Calculated properties

MACE-MPA-0 (machine-learned potential) predicts that intermetallic TiWAl2Ni2 (space group Imm2) has a lowest zone-centre optic mode frequency (negative when imaginary) of 67.76 cm-1.